Calculated properties

formula	space group	method	shear modulus [GPa]	Young's modulus [GPa]
Mn2Pd4AlSn	P4/mmm	r²SCAN	41	112
inverse spinel MgIn₂O₄	Imma, orthorhombic	r²SCAN	59	156
Hf7SiO16	P1	r2SCAN+rVV10	76	201
LiAgSiF6	P-31c	r2SCAN+rVV10	17	46
Mn₄FeGa	C2/m, monoclinic	GGA-PBEsol	72	190
Sc₅GeAs₂	Pnma, orthorhombic	r2SCAN+rVV10	55	137
Sc₂ZrN₂	Immm, orthorhombic	r2SCAN+rVV10	110	271
HfNb3C4	Pm-3m	DFT-LDA	222	539
Y₂PdAs₂	P6₃mc, hexagonal	r²SCAN	44	114
ScHf	P-6m2	GGA-PBEsol	50	126
RbPd₄S₂	P4₂/mnm, tetragonal	r²SCAN	34	89
Co₈InO₄(PO₄)₃F₄	P1, triclinic	r2SCAN+U	39	104